First-principles data

- Li<sub>2</sub>CaHfF<sub>8</sub> [I-4, #82]: r2SCAN meta-GGA (remark: signs depend on the cell's orientation) piezoelectric stress constant (e<sub>14</sub>) -0.10 C m⁻², piezoelectric stress constant (e<sub>15</sub>) -0.07 C m⁻², piezoelectric stress constant (e<sub>31</sub>) -0.04 C m⁻², piezoelectric stress constant (e<sub>36</sub>) 0.12 C m⁻²
- rock-salt lithium bromide: r2SCAN meta-GGA upper limit of the phonon spectrum 357 1/cm, highest Γ-point LO phonon wavenumber 335 1/cm, average phonon wavenumber 150 1/cm, Debye temperature from the first moment of the phonon density of states 287 K, width of the largest phonon bandgap 31 1/cm, phonon zero-point energy E<sub>ZP</sub> 27.8 meV/atom; vs experiment: zone-centre LO phonon = 325 cm⁻¹ (NaCl type, infrared reflectivity oscillator fit), Debye temperature = 267 K (NaCl type, diffraction, from X-ray Debye-Waller factors)
- ZnAl2Te3Se [P1], holes: r2SCAN+SOC Seebeck coefficient at 900 K and a carrier concentration of 1e+18 cm⁻³ 692 μV K⁻¹, Seebeck coefficient at 900 K and a carrier concentration of 1e+19 cm⁻³ 495 μV K⁻¹, Seebeck coefficient at 900 K and a carrier concentration of 1e+20 cm⁻³ 305 μV K⁻¹, Seebeck coefficient at 900 K and a carrier concentration of 1e+21 cm⁻³ 142 μV K⁻¹
- ilmenite-type NiMnO<sub>3</sub>, at 300 kelvin: r2SCAN+U lattice thermal conductivity along the a axis 26 W/mK, lattice thermal conductivity κ<sub>l</sub> in the b direction 26 W/mK, lattice thermal conductivity along the c axis 23 W/mK
- KYSiS<sub>4</sub> [P2<sub>1</sub>, #4], hole transport: r2SCAN+SOC peak thermoelectric power factor per relaxation time at 300 K 13 ×10¹⁰ W/(m K² s), peak thermoelectric power factor per relaxation time at 600 K 20 ×10¹⁰ W/(m K² s), peak thermoelectric power factor per relaxation time at 900 K 25 ×10¹⁰ W/(m K² s)
- BaIr<sub>2</sub>In<sub>9</sub> [P6/mmm, #191]: PBEsol+SOC bulk resistivity at room temperature 41 uOhm cm
- Al7BN8 [Cm]: r2SCAN meta-GGA calculated band gap of the nonpolar reference structure 3.42 eV
- BiCuSCl2 [Cmcm]: r2SCAN+SOC (remark: The undoped crystal's own electrons and holes change the coefficient by 10 μV/K or more up to 10¹⁹ per cm³ at 600 K and up to 10²⁰ at 900 K, and the second set's often at heavier doping and lower temperature too. Those values, of which some even have their sign reversed, hang on the gap, and on giving electrons and holes the same relaxation time. r2SCAN usually makes a gap too narrow. HSE06 gives these bands a gap of 1.26 eV) relaxation-time-normalized electrical conductivity of the undoped crystal at 300 K 0.00071 ×10¹⁸ per Ω m s, relaxation-time-normalized electrical conductivity of the undoped crystal at 600 K 0.16 ×10¹⁸ per Ω m s, relaxation-time-normalized electrical conductivity of the undoped crystal at 900 K 1.1 ×10¹⁸ per Ω m s
- Zr<sub>3</sub>Fe<sub>2</sub>Si<sub>3</sub> [Cmcm, #63]: r2SCAN meta-GGA (remark: without LO-TO splitting) maximum zone-center phonon frequency (no LO-TO splitting) 408 1/cm
- Sr<sub>2</sub>Cu<sub>3</sub>O<sub>4</sub>Br<sub>2</sub> [I4/mmm, #139]: r2SCAN meta-GGA average on-site force constant of Sr 91 N/m, average on-site force constant of Cu 229 N/m, average on-site force constant of O 163 N/m, average on-site force constant of Br 44 N/m
- AgInTeSe [Cc, #9], CB electrons: HSE06+SOC peak thermoelectric power factor per relaxation time at 300 K 1.1 ×10¹⁰ W/(m K² s), peak thermoelectric power factor per relaxation time at 600 K 3.1 ×10¹⁰ W/(m K² s), peak thermoelectric power factor per relaxation time at 900 K 5.6 ×10¹⁰ W/(m K² s)
- tetragonal indium sulfide: r2SCAN meta-GGA S<sub>11</sub> + S<sub>12</sub> at 0 K 16.3 1/TPa, s<sub>13</sub>(0 K) -10.5 1/TPa, s<sub>33</sub>(0 K) 27.3 1/TPa